{"formula": "rhombohedral InP3", "sg": "R-3m", "xc": "DFT-r2SCAN", "remark": "metallic, and in good metals electrons carry most of the heat", "electronic thermal conductivity κ_e at 300 K estimated using the Wiedemann-Franz law [W/mK]": 9.5, "ratio of bulk modulus to shear modulus": 2.15, "speed of sound (longitudinal) [km s⁻¹]": 4.76, "shear sound velocity [km s⁻¹]": 2.55, "Debye velocity [km s⁻¹]": 2.85, "Θ_D [K]": 310, "minimum lattice thermal conductivity [W/mK]": 0.74}
{"formula": "CaCu4Ag", "sg": "F-43m", "xc": "DFT-r2SCAN", "remark": "metallic, and in good metals electrons carry most of the heat", "electronic thermal conductivity κ_e at 300 K estimated using the Wiedemann-Franz law [W/mK]": 72, "ratio of bulk modulus to shear modulus": 2.83, "speed of sound (longitudinal) [km s⁻¹]": 4.44, "shear sound velocity [km s⁻¹]": 2.17, "Debye velocity [km s⁻¹]": 2.44, "Θ_D [K]": 295, "minimum lattice thermal conductivity [W/mK]": 0.80}
{"formula": "cubic Al2RhLi", "sg": "Fm-3m", "xc": "DFT-r2SCAN", "remark": "metallic, and in good metals electrons carry most of the heat", "electronic thermal conductivity κ_e at 300 K estimated using the Wiedemann-Franz law [W/mK]": 84, "ratio of bulk modulus to shear modulus": 1.98, "speed of sound (longitudinal) [km s⁻¹]": 6.57, "shear sound velocity [km s⁻¹]": 3.60, "Debye velocity [km s⁻¹]": 4.02, "Θ_D [K]": 503, "minimum lattice thermal conductivity [W/mK]": 1.4}
{"formula": "orthorhombic CuPt2Sr2", "sg": "Immm", "xc": "DFT-r2SCAN", "remark": "metallic, and in good metals electrons carry most of the heat", "electronic thermal conductivity κ_e at 300 K estimated using the Wiedemann-Franz law [W/mK]": 57, "ratio of bulk modulus to shear modulus": 2.32, "speed of sound (longitudinal) [km s⁻¹]": 3.64, "shear sound velocity [km s⁻¹]": 1.90, "Debye velocity [km s⁻¹]": 2.13, "Θ_D [K]": 224, "minimum lattice thermal conductivity [W/mK]": 0.52}
{"formula": "hexagonal GaInNb4C2", "sg": "P-6m2", "xc": "DFT-r2SCAN", "remark": "metallic, and in good metals electrons carry most of the heat", "electronic thermal conductivity κ_e at 300 K estimated using the Wiedemann-Franz law [W/mK]": 26, "ratio of bulk modulus to shear modulus": 1.65, "speed of sound (longitudinal) [km s⁻¹]": 6.35, "shear sound velocity [km s⁻¹]": 3.68, "Debye velocity [km s⁻¹]": 4.08, "Θ_D [K]": 491, "minimum lattice thermal conductivity [W/mK]": 1.2}
{"formula": "orthorhombic Ru4NbTi3", "sg": "Pmmm", "xc": "DFT-r2SCAN", "remark": "metallic, and in good metals electrons carry most of the heat", "electronic thermal conductivity κ_e at 300 K estimated using the Wiedemann-Franz law [W/mK]": 54, "ratio of bulk modulus to shear modulus": 2.10, "speed of sound (longitudinal) [km s⁻¹]": 6.54, "shear sound velocity [km s⁻¹]": 3.53, "Debye velocity [km s⁻¹]": 3.94, "Θ_D [K]": 478, "minimum lattice thermal conductivity [W/mK]": 1.3}
{"formula": "orthorhombic Ni2Sc3Si3", "sg": "Cmcm", "xc": "DFT-r2SCAN", "remark": "metallic, and in good metals electrons carry most of the heat", "electronic thermal conductivity κ_e at 300 K estimated using the Wiedemann-Franz law [W/mK]": 18, "ratio of bulk modulus to shear modulus": 1.59, "speed of sound (longitudinal) [km s⁻¹]": 7.31, "shear sound velocity [km s⁻¹]": 4.28, "Debye velocity [km s⁻¹]": 4.74, "Θ_D [K]": 565, "minimum lattice thermal conductivity [W/mK]": 1.4}
{"formula": "hexagonal Pt3Pr7", "sg": "P63mc", "xc": "DFT-r2SCAN", "remark": "metallic, and in good metals electrons carry most of the heat", "electronic thermal conductivity κ_e at 300 K estimated using the Wiedemann-Franz law [W/mK]": 2.7, "ratio of bulk modulus to shear modulus": 3.27, "speed of sound (longitudinal) [km s⁻¹]": 2.94, "shear sound velocity [km s⁻¹]": 1.37, "Debye velocity [km s⁻¹]": 1.54, "Θ_D [K]": 148, "minimum lattice thermal conductivity [W/mK]": 0.33}